t-Hf₀.₅Zr₀.₅O₂ (110) slab in vacuum (P42/nmc, 8 cation layers), clean slab, Hf and Zr on alternating planes, indexed to a 3.6 × 3.6 × 5.2 Å bulk cell | LDA on r²SCAN+rVV10 geometries (remark: not checked against measurements; it may have no barrier to the lower form; only metastable) | specific surface energy (mean of both faces): 2.08 J/m^2 | relative energy with the bulk monoclinic (P21/c) phase set to zero: 510.5 meV per cation | magnitude of the vacuum potential step across the slab: 0.01 eV
t-HfO₂ (101) slab in vacuum (P42/nmc, 5 cation layers), orientation given for a 3.6 × 3.6 × 5.2 Å bulk cell, each surface carrying 4 adsorbed HF per 45 Å² | r²SCAN+rVV10 (remark: not checked against measurements; it may have no barrier to the lower form; only metastable) | specific surface energy (mean of both faces, relative to the crystal and free HF at 0 K): -0.95 J/m^2 | relative energy ΔE taking the bulk m-phase (P21/c) and isolated HF at 0 K as zero: -138.2 meV per cation | [E(slab + n HF) − E(bare slab) − n E(HF)]/n: -1.751 eV | excess energy over the most stable geometry identified for the same slab: 11 meV per cation